Compound, Space group, Theory, Incompressibility [GPa]
tetragonal Nb2AlSiAs2, "P-4m2, no. 115", r²SCAN, 151